DFT results

compound, space group, case, method, remark, result
MnCl2 surface with (10-14) orientation, -, "reaction Mn(PF3)* + 2 Cl* → Mn vacancy + MnCl2(PF3)(g) at a top Mn atom (originally bonded to 5 Cl), cell area 1.58 nm²", RPBE//r2SCAN+rVV10, not checked against measurements, desorption energy of the etch product 0.93 eV
amorphous HfO2 with 6.7 F per nm², -, "surface O atom (bonded to 2 Hf, and to Si of the adsorbate; 2.3 Å below the adsorbate-free surface's top heavy atom) beside reacted SiCl4 (split into Cl3Si (on O) and Cl (on Hf)), coverage 0.84 per nm²", PBEsol ΔSCF on r2SCAN+rVV10 geometries, "its lab check passed, but had no case like this; one small patch, and a learned potential made the glass; the surface is metastable, as it has a lower form; other products may be lower", "core-level O 1s binding energy (from the vacuum level of the adsorbate-free surface, calibrated to one measured line) 537.62 eV; core-level O 1s binding-energy shift (relative to the substrate's own line) 1.84 eV"
gas-phase dissociative electron attachment e⁻ + BMe3(SMe2) → BMe2(SMe2) + CH3⁻, -, -, PBE0-D3(BJ)//ωB97X-D3(BJ), not checked against measurements, thermochemical threshold energy at 0 K 3.67 eV
"SiOCN glass (H atomic fraction 11%, model stoichiometry Si40O40N18C10H14)", -, "reaction Si-N + CH3OH → Si-OCH3 + H-N of one molecule with one Si-N bond, for a single 1.74 Å bond selected for its low transition-state energy, attacked Si coordinated by 1 O and 3 N, leaving N by 3 Si at 110° and 115° to that bond", r2SCAN on r2SCAN+rVV10 geometries, "barely checked against measurements; the glass is a bond-switching model; probably about 0.2 eV too low, to judge by coupled cluster on molecules; the attacked bond doesn't fully break", transition-state energy (relative to the free gas and the empty glass) 0.41 eV; activation barrier (from the molecule's lowest state beside the bond) 0.86 eV
amorphous SiO2 with 1.4 × 10¹⁴ free OH groups/cm², -, "etch step (*O)2Si(OH)2 + H2O(g) → (*O)Si(OH)3 + *OH (H2O breaking the Si-O back bond, with a neighbouring group of the surface as the proton's relay; once the site has reacted with 1 H2O), Si site with initial Si-O bond lengths of 1.61, 1.63, 1.63 and 1.64 Å, cleavage of the 1.63 Å bond, 1.45 nm² surface cell", r2SCAN+rVV10, "not checked against measurements; one patch of a glass that a learned potential made; one site of one small amorphous model; other bonds change too; the surface is metastable, as it has a lower form", reaction energy (from the separated reactants to the product) 0.44 eV
cubic RuAl, Pm-3m, "iodine at an interstitial site, I pushes one Al aside and takes its lattice position, I2 atmosphere at 1 bar, barring compound formation", PBEsol on rescaled r2SCAN geometries, "not checked against measurements; the lowest interstitial has a host atom off its site, which may take a high barrier to reach; the small cell strains the interstitial, raising its energy", log10 of the solubility in I atoms per host atom (100 °C) -109.7; log10 of the solubility in I atoms per host atom (400 °C) -62.8; log10 of the solubility in I atoms per host atom (800 °C) -41.0
monoclinic YAl3N4, Cm, "rhodium incorporated on the yttrium sublattice, chemically ordered alloy", DFT-HSE06, -, zero phonon line (electron capture at charge +1) 2.02 eV; relaxation energy (electron capture at charge +1) 0.60 eV; mean phonon energy (electron capture at charge +1) 81 meV; lower bound on the Huang Rhys factor (electron capture at charge +1) 7.3; classical barrier to nonradiative capture (electron capture at charge +1) 0.86 eV; emission peak if radiative (electron capture at charge +1) 1.43 eV
zinc-blende Si0.5Ge0.5, -, "phosphorus incorporated on the germanium sublattice neighboring oxygen at an interstitial site, an ordered alloy, charge +1, Cs symmetry, local vibrational mode: the 2nd highest of 7", DFT-r2SCAN, -, share of the mode's kinetic energy (on a Si 1.60 Å from the defect's O) 0.41; share of the mode's kinetic energy (on the defect's O) 0.34; share of the mode's kinetic energy (on a Ge 1.80 Å from the defect's O) 0.16; share of the mode's kinetic energy (on the defect's P) 0.04; angle of the motion from a ⟨110⟩ direction (for the defect's O) 17 degrees